[rev-vdW-DF2//r2SCAN+rVV10] SiO₂(101) surface (α-cristobalite) bearing 4.9 OH/nm² as single silanols, reaction O-SiMe2(NMe2)* + H2O2 → O-SiMe(NMe2)(OMe)* + H2O (oxidant's insertion; following O-H* + SiMe2(NMe2)2 → O-SiMe2(NMe2)* + HNMe2; the grafted Si is bonded to one O of the surface), surface cell area 1.63 nm² (remark: not checked against measurements; a structure isn't fully relaxed): forward reaction barrier from the adsorbed state = 1.70 eV, ΔE_TS with reactants at infinite separation as reference = 1.07 eV, ΔE‡_rev (adsorbed products) = 5.21 eV
[ωB97M-V//r2SCAN+rVV10 with a CCSD(T) cluster correction] Ge(100) (2×1) dimer surface, one OH and one H per dimer, OH on the same-side atom of successive dimers, reaction O-H* + SiMe3(NMe2) → O-SiMe3* + HNMe2 (first ligand exchange), surface cell area 1.28 nm² (remark: r2SCAN+rVV10 missed its lab check on barriers): forward reaction barrier from the adsorbed state = 0.69 eV, ΔE_TS with reactants at infinite separation as reference = -0.12 eV, ΔE‡_rev (adsorbed products) = 1.19 eV, maximum uphill energy along the full pathway through desorption, from any state to any later one = 0.69 eV
[ωB97M-V//r2SCAN+rVV10] Mo native oxide, modeled as a-MoO₃ with 4.1 OH/nm², reaction RuO4 → RuO4 (which only trades O with the surface, and is left with no bond to it), 1.46 nm² surface unit cell (remark: r2SCAN+rVV10 missed its lab check on barriers; from a constrained structure, not a true saddle; one patch of a glass that a learned potential made): transition-state energy relative to the adsorbed state = 1.45 eV, ΔE‡ relative to the separated reactants = 0.92 eV
[RPBE//r2SCAN+rVV10] otherwise chlorine-covered, 2×1-reconstructed (001) surface of silicon, reaction Si(SiH3)4(g) → Si(SiH3)3* + SiH3* (dissociative adsorption) at the two atoms of one dimer (bare Si and bare Si), 2.36 nm² surface cell (remark: r2SCAN+rVV10 missed its lab check on barriers): barrier height ΔE‡ referenced to the adsorbed reactant state = 1.31 eV, saddle-point energy relative to the reactant asymptote = 1.67 eV, barrier ΔE‡ to the back reaction = 1.39 eV, overall kinetic barrier (largest E_later − E_earlier over all pairs of states) = 1.67 eV
[r2SCAN+rVV10] β-Si₃N₄(0001) slab with 6.0 NH₂ and 6.0 NH surface sites per nm², reaction N-H* + AlMe2(OiPr) → N-AlMe2* + iPrOH (first ligand exchange), 1.50 nm² surface cell (remark: this method missed its lab check on barriers): barrier height ΔE‡ referenced to the adsorbed reactant state = 1.12 eV, saddle-point energy relative to the reactant asymptote = -0.76 eV, ΔE‡_rev (adsorbed products → TS) = 0.31 eV, maximum rise in energy from any state to a later one on the full reaction and desorption profile = 2.11 eV
[r2SCAN+rVV10] clean Si(001)-2×1 at an in-plane strain of +3.0%, reaction 2 P (top layer) → P2(g) + a dimer vacancy (desorption of a group V dimer) at the two atoms of one dimer (bare P and bare P), surface cell area 2.51 nm² (remark: not checked against measurements; no saddle was found): activation energy relative to the initial point of the path = 5.10 eV, maximum uphill energy along the full pathway through desorption, from any state to any later one = 5.10 eV
[rev-vdW-DF2//r2SCAN+rVV10] non-crystalline Ta₂O₅ with 4.7 surface OH groups per square nanometer, reaction O-H* + Ru(chd)(CO)3 → O-Ru(CO)3(chd·H)* (Ru(chd)(CO)3 = tricarbonyl(1,3-cyclohexadiene)ruthenium), 1.27 nm² surface unit cell (remark: r2SCAN+rVV10 missed its lab check on barriers; one patch of a glass that a learned potential made; the slab has a lower form): transition-state energy relative to the adsorbed state = 1.38 eV, ΔE‡ relative to the separated reactants = 0.44 eV
[optB88-vdW//r2SCAN+rVV10] Cu2O(100) with 5.6 bridging OH per nm² (a model of copper's native oxide), reaction Zr(NMe2)4 → Zr(NMe2)3* + NMe2* (with further changes of bonds; Zr(NMe2)4 = tetrakis(dimethylamido)zirconium), 1.43 nm² cell (remark: r2SCAN+rVV10 missed its lab check on barriers; crowded by its periodic images; includes a rearrangement of the surface; the saddle may be that of another motion): transition-state energy relative to the adsorbed state = 0.59 eV
[RPBE//r2SCAN+rVV10] bare Ir(111), reaction SiMe3(NMe2) → C5H14NSi* + H* (by C-H scission; SiMe3(NMe2) = (dimethylamino)trimethylsilane), 1.02 nm² cell (remark: r2SCAN+rVV10 missed its lab check on barriers): transition-state energy relative to the adsorbed state = 0.74 eV, ΔE‡ relative to the separated reactants = 1.41 eV
[rev-vdW-DF2//r2SCAN+rVV10] otherwise hydrogen-covered Si₀.₅Ge₀.₅(001)-(2×1) surface, epitaxially strained to the Si lattice parameter (−2.0%), reaction Cl* + H* → HCl(g) (recombinative desorption) at neighbouring atoms of two dimers in one row (Si-Cl and Si-H), surface cell area 2.36 nm² (remark: r2SCAN+rVV10 missed its lab check on barriers; a lower path may exist; one random arrangement of the alloy; the saddle may be that of another motion): activation energy E_a = 2.79 eV, ΔE‡_rev (adsorbed products) = -0.08 eV, maximum uphill energy along the full pathway through desorption, from any state to any later one = 3.15 eV
[HSE06-D3(BJ)//r2SCAN+rVV10] clean Si(001)-(2×1) with one Sb atom in the nearest equivalent top-layer site not bonded to the reaction site, reaction Si2H6(g) → Si2H5* + H* (dissociative adsorption) at the two atoms of one dimer (bare Si and bare Si), surface cell area 2.36 nm² (remark: r2SCAN+rVV10 missed its lab check on barriers): forward reaction barrier from the adsorbed state = 0.18 eV, ΔE_TS with reactants at infinite separation as reference = -0.60 eV, ΔE‡_rev = 2.18 eV, overall kinetic barrier (largest cumulative energy climb between any state and a later one) = 0.18 eV
[r2SCAN+rVV10] pristine Cu(100) surface, etch step NF3(g) → F (on 2 Cu) + NF2 (on 3 Cu) (NF3 breaking its N-F bond), surface unit cell of 1.01 nm² (remark: not checked against measurements): intrinsic barrier from the adsorbed state = 0.15 eV, saddle-point energy relative to the separated reactants = -0.13 eV, activation barrier in the reverse direction = 2.50 eV, overall barrier height, max(E_j − E_i) for state j after state i = 0.15 eV
[rev-vdW-DF2//r2SCAN+rVV10] 4H-polytype SiC(0001) covered by H, reaction SiCl2(g) + H* → SiHCl2* (insertion in a surface bond) at a surface Si atom, surface cell area 0.98 nm² (remark: not checked against measurements): forward reaction barrier from the adsorbed state = 0.80 eV, ΔE_TS with reactants at infinite separation as reference = 0.49 eV, ΔE‡_rev = 1.56 eV, overall kinetic barrier (largest cumulative energy climb between any state and a later one) = 0.80 eV
[r2SCAN+rVV10] non-crystalline HfO₂ with 6.7 surface OH groups per square nanometer, reaction C6H13S* + H2O → HexSH + OH* at a full inhibitor layer of hexanethiol (bound by HexSH + OH* → C6H13S* + H2O; 4.2 per nm²), 1.19 nm² surface unit cell (remark: this method missed its lab check on layers' densities and losses; one patch of a glass that a learned potential made): transition-state energy relative to the adsorbed state = 1.08 eV, ΔE‡ relative to the separated reactants = 0.32 eV, reaction energy from the separated reactants to the adsorbed products = 0.26 eV, reaction energy from the separated reactants to the separated products = 0.46 eV, E_des of the gaseous product = 0.20 eV
[r2SCAN+rVV10] bare α-Al₂O₃ surface with (0001) orientation, reaction H2 → H* + H* (dissociative adsorption), surface cell area 1.37 nm² (remark: this method missed its lab check on barriers): forward reaction barrier from the adsorbed state = 0.72 eV, ΔE_TS with reactants at infinite separation as reference = 0.49 eV, ΔE‡_rev = 0.98 eV
[r2SCAN+rVV10] non-crystalline InGaZnO₄ with 6.9 surface OH per nm², reaction O-H* + Si2Cl6 → O-Si(SiCl3)Cl2* + HCl (first ligand exchange; SiCl3 = trichlorosilyl), surface cell area 1.16 nm² (remark: this method missed its lab check on barriers; a barrierless path may exist; a more strongly bound state lies off this path; one patch of a glass that a learned potential made): forward reaction barrier from the adsorbed state = 0.40 eV, maximum uphill energy along the full pathway through desorption, from any state to any later one = 0.51 eV